With r²SCAN molecular dynamics, we obtain for the recoil ejection of H from the surface of Si(110) with one H on every top Si atom and 4.8 per nm² of further H added (kick along the outward normal to the H atom, which has 1 H-Si bond to the surface and is outermost, 1.25 nm² cell at 0 K) (remark: not checked against measurements) an estimated outward translational energy of the desorbed H atom after a recoil of 4.049 eV of 0.11 eV and an estimated outward translational energy of the desorbed H atom after a recoil of 5.634 eV of 1.75 eV. With r²SCAN molecular dynamics, we obtain for the recoil ejection of H from the surface of initially bare Cu(111), then modified (added H: 27.3 per nm²) (kick along the outward normal to the H atom, which has 3 H-Cu bonds to the surface and is outermost, 0.66 nm² cell at 0 K) (remark: not checked against measurements) an estimated outward translational energy of the desorbed H atom after a recoil of 3.813 eV of 1.25 eV.